Simulation summary

DFT (LDA) predicts that Ga₂Al₃Zn₃ (R3̄m, #166) (remark: doubtful: the cell and its end members may not have kept one structure) has an enthalpy of mixing ΔH_mix from the R3̄m end members Zn₃Ga₅ and Zn₃Al₅ of 5.747 meV/atom.